DFT results

Compound & Symmetry & Case & Theory & Remark & Formation energy [eV] \\
\hline
Hf-Rh-Al compound Hf6Rh7Al16 & Fm-3m, No. 225 & neutral Hf vacancy, Hf-rich & DFT-r2SCAN & ends as another defect, in which one Rh atom has left its own site and ends 1.0 Å from the empty one & 3.0 \\
Cu3InO6 & Cmmm & neutral In vacancy, In-rich & DFT-r2SCAN & ends as another defect, in which one Cu atom has moved into the empty site & 5.9 \\